PBE0-D3(BJ) on r2SCAN+rVV10 geometries gives one CO2 molecule in amorphous SiO2 of ordinary density, built by bond switching (remark: not checked against measurements; the glass is a bond-switching model) a 5-cell median of the bottleneck energy on the easiest permeation path through the glass, relative to the permeant in vacuum of 0.75 eV and a diffusion energy barrier ΔE_diff (top of the easiest pathway through the glass, with the lowest-energy site as zero), median value for 5 cells of 1.16 eV.